Calculated properties

At the r2SCAN level, V2WB6 (P6/mmm) shows a product of resistivity and electron mean free path along the least favourable axis of 8.47 ×10⁻¹⁶ Ω m².
According to r2SCAN, Ti4BN2 (Cmcm) has a product of resistivity and electron mean free path along the least favourable axis of 29.0 ×10⁻¹⁶ Ω m².
At the r2SCAN level, SmAu3Al7 (R-3c) shows a product of resistivity and electron mean free path along the least favourable axis of 67.1 ×10⁻¹⁶ Ω m².
At the r2SCAN level, TaNi2Ir (Cmcm) shows a product of resistivity and electron mean free path along the least favourable axis of 61.3 ×10⁻¹⁶ Ω m².
At the r2SCAN level, MnRhSi (Pnma) shows a product of resistivity and electron mean free path along the least favourable axis of 28.1 ×10⁻¹⁶ Ω m² and a transport spin polarisation of 52 %.
At the r²SCAN+rVV10 level, La4PdTe3 (P2/c) shows a product of resistivity and electron mean free path along the least favourable axis of 57.6 ×10⁻¹⁶ Ω m².
At the r2SCAN level, Zr3Sn4Sb2 (C2) shows a product of resistivity and electron mean free path along the least favourable axis of 27.4 ×10⁻¹⁶ Ω m².
According to r2SCAN, Ca2PtSi3 (Fmmm) has a product of resistivity and electron mean free path along the least favourable axis of 49.9 ×10⁻¹⁶ Ω m².
At the r2SCAN level, Sr5IrAg (C2/c) shows a product of resistivity and electron mean free path along the least favourable axis of 66.1 ×10⁻¹⁶ Ω m².
According to r2SCAN, Zr2Rh3In2 (R-3m) has a product of resistivity and electron mean free path along the least favourable axis of 27.6 ×10⁻¹⁶ Ω m².
At the r2SCAN level, MnRu4Al3 (Pmmm) shows a product of resistivity and electron mean free path along the least favourable axis of 14.8 ×10⁻¹⁶ Ω m² and a transport spin polarisation of -26 %.
According to r2SCAN, MnFe8 (I4/mmm) has a product of resistivity and electron mean free path along the least favourable axis of 14.9 ×10⁻¹⁶ Ω m² and a transport spin polarisation of 51 %.
According to r2SCAN, Y2FeCo3Si4 (P-4m2) has a product of resistivity and electron mean free path along the least favourable axis of 18.1 ×10⁻¹⁶ Ω m².
At the r2SCAN level, TiNi12Si3 (P4/mmm) shows a product of resistivity and electron mean free path along the least favourable axis of 31.2 ×10⁻¹⁶ Ω m².
According to r2SCAN, PdPt9Cu2 (P4/mmm) has a product of resistivity and electron mean free path along the least favourable axis of 8.91 ×10⁻¹⁶ Ω m².
According to r2SCAN, Pr2Zn17 (R-3m) has a product of resistivity and electron mean free path along the least favourable axis of 22.0 ×10⁻¹⁶ Ω m².
According to r²SCAN+rVV10, LiMnIn4Se8 (R3m) has a product of resistivity and electron mean free path along the least favourable axis of 122 ×10⁻¹⁶ Ω m² and a transport spin polarisation of 100 %.
According to r2SCAN, Zr3TaN2 (Cmcm) has a product of resistivity and electron mean free path along the least favourable axis of 24.8 ×10⁻¹⁶ Ω m².
According to r2SCAN, Y3IrSi3 (C2/m) has a product of resistivity and electron mean free path along the least favourable axis of 38.9 ×10⁻¹⁶ Ω m².
According to r2SCAN, Ca2Cu4SnGe3 (P-4m2) has a product of resistivity and electron mean free path along the least favourable axis of 15.7 ×10⁻¹⁶ Ω m².
According to r2SCAN, TaV2Al4 (I4/mmm) has a product of resistivity and electron mean free path along the least favourable axis of 29.4 ×10⁻¹⁶ Ω m².
At the r2SCAN level, LaAgGa2Al4 (P4/mmm) shows a product of resistivity and electron mean free path along the least favourable axis of 32.8 ×10⁻¹⁶ Ω m².
According to r²SCAN+rVV10, MnVTe4 (P2/m) has a product of resistivity and electron mean free path along the least favourable axis of 49.3 ×10⁻¹⁶ Ω m² and a transport spin polarisation of -14 %.
At the r2SCAN level, LaZn3In (Cmme) shows a product of resistivity and electron mean free path along the least favourable axis of 17.4 ×10⁻¹⁶ Ω m².
At the r2SCAN level, In2Ga5 (C2/m) shows a product of resistivity and electron mean free path along the least favourable axis of 13.6 ×10⁻¹⁶ Ω m².
According to r2SCAN, Mg3InGa (P21/m) has a product of resistivity and electron mean free path along the least favourable axis of 13.1 ×10⁻¹⁶ Ω m².
At the r2SCAN level, AuZr2O2 (I4/mmm) shows a product of resistivity and electron mean free path along the least favourable axis of 33.7 ×10⁻¹⁶ Ω m².
According to r2SCAN, ScMgSn (P6_3/mmc) has a product of resistivity and electron mean free path along the least favourable axis of 27.6 ×10⁻¹⁶ Ω m².
At the r2SCAN level, YNi2Zn9 (I4_1/amd) shows a product of resistivity and electron mean free path along the least favourable axis of 19.4 ×10⁻¹⁶ Ω m².
According to r2SCAN, YHf2Ir3 (P4/mmm) has a product of resistivity and electron mean free path along the least favourable axis of 20.4 ×10⁻¹⁶ Ω m².
According to r2SCAN, HfRh3Al2 (P4/mmm) has a product of resistivity and electron mean free path along the least favourable axis of 15.8 ×10⁻¹⁶ Ω m².
According to r2SCAN, Ba2Pd4AuGe3 (P-4m2) has a product of resistivity and electron mean free path along the least favourable axis of 38.9 ×10⁻¹⁶ Ω m².